DFT results

Crystal  Space group  Method  Position of the strongest Raman peak above 50 cm⁻¹ [cm^-1]  dS/dΩ of the strongest Raman line with ω > 50 cm⁻¹ [10⁻⁹ per cm and steradian]  Differential Raman cross-section per unit volume summed over all non-LO lines above 50 cm⁻¹ [10⁻⁹ per cm and steradian]  Integrated intensity of the strongest Raman mode normalized to the total spectral area [%]  ω_max(Γ) without LO-TO splitting [cm^-1]
Ag2GaBS4  I-4, #82  r2SCAN+rVV10  309  1298.1  3135.1  41  612